Simulation summary

compound	symmetry	case	theory	remark	result
orthorhombic NiPdPtFe	Pmmm, orthorhombic	-1.2% isotropic strain within the (100) plane	EAM (force field)	-	E_strain 1.268 meV per atom; avg. in-plane stress (+ = tension) -1.390 GPa
orthorhombic SnSi11	C222, orthorhombic	-1.5% isotropic strain within the (001) plane	PET-MAD-S 1.6 (machine-learned potential)	-	E_strain 3.762 meV per atom; avg. in-plane stress (+ = tension) -2.506 GPa
Ag2CeAs2	P-3m1	-1.5% biaxial strain in the (10-10) plane	PBE	-	E_strain 4.474 meV per atom; avg. in-plane stress (+ = tension) -2.065 GPa
wolframite-type scandium orthotantalate	P2/c, monoclinic	-4.5% isotropic strain within the (001) plane	PBEsol	-	E_strain 49.72 meV per atom; avg. in-plane stress (+ = tension) -16.13 GPa
cubic MnCo3	Pm-3m, cubic	+0.5% isotropic strain within the (001) plane	MACE-MPA-0 (machine-learned potential)	-	E_strain 0.278 meV per atom; avg. in-plane stress (+ = tension) 0.778 GPa
In3GaTe2Se2	P3m1	+1% uniaxial strain along [1-100], other dimensions held	SevenNet-0+D3(BJ) (machine-learned potential)	-	E_strain 0.464 meV per atom; stress along the uniaxial loading direction (positive for tension) 0.486 GPa
monoclinic Ge4SSe2Te	Pm, monoclinic	+1% isotropic strain within the (001) plane	rev-vdW-DF2	-	E_strain 1.222 meV per atom; avg. in-plane stress (+ = tension) 0.843 GPa
orthorhombic Sn8AuNi	C222, orthorhombic	-1.2% isotropic strain within the (100) plane	SevenNet-l3i5 (machine-learned potential)	-	E_strain 1.080 meV per atom; avg. in-plane stress (+ = tension) -0.563 GPa
monoclinic As2Sb2SeTe5	Pm, monoclinic	+0.5% isotropic strain within the (001) plane	SevenNet-0+D3(BJ) (machine-learned potential)	-	E_strain 0.200 meV per atom; avg. in-plane stress (+ = tension) 0.226 GPa
cubic lanthanum hexaboride	Pm-3m, cubic	+3% shear, axes [110] and [001]	PET-OMat-S (machine-learned potential)	-	E_strain 2.222 meV per atom; shear stress 2.365 GPa
tetragonal ZrFe2Si2	I4/mmm, tetragonal	+1.2% isotropic strain within the (001) plane	MACE-MPA-0 (machine-learned potential)	-	E_strain 1.370 meV per atom; avg. in-plane stress (+ = tension) 1.385 GPa
21R-SiC	R3m	-0.8% biaxial strain in the (0001) plane	Tersoff (force field)	-	E_strain 2.488 meV per atom; avg. in-plane stress (+ = tension) -4.886 GPa
tetragonal tin(IV) sulfide	I4/m, tetragonal	+0.75% strain applied along the [001] axis	LDA	-	E_strain 0.377 meV per atom; stress along the uniaxial loading direction (positive for tension) 0.610 GPa
rhombohedral GaMn3Li2O8	R-3m, rhombohedral	+2.25% shear, axes [11-20] and [0001]	PET-OMat-S (machine-learned potential)	-	E_strain 0.921 meV per atom; shear stress 1.265 GPa
triclinic Li3Te4TaO12	P1, triclinic	-2.25% (001) biaxial strain, out-of-plane dimension fixed	PBE	doubtful	E_strain 3.644 meV per atom
tetragonal V2Se8I	I422, tetragonal	+1.5% strain applied along the [110] axis	PBE	-	E_strain 0.232 meV per atom; stress along the uniaxial loading direction (positive for tension) 0.247 GPa